First-principles data

* CHNH on the Hf/N-terminated (100) surface of HfN: rev-vdW-DF2 (remark: the program warned about an electronic state) nearest-neighbour C_ads–Hf_surf distance 2.33 Å, nearest-neighbour N_ads–Hf_surf distance 2.27 Å, C–H bond length in the adsorbate 1.11 Å, C–N bond length in the adsorbate 1.33 Å, N–H bond length in the adsorbate 1.03 Å
* GaEt3 adsorbed on hydroxylated monoclinic HfO2(-111), with 2.3 terminal OH and 2.3 bridging OH per nm², coverage 0.76 per nm², intact: r2SCAN+rVV10 shortest interfacial C-Hf bond, adsorbate C to substrate Hf 2.90 Å, shortest interfacial Ga-O bond, adsorbate Ga to substrate O 2.08 Å, largest change in Ga-C bond length on adsorption 0.037 Å, largest change in C-H bond length on adsorption 0.011 Å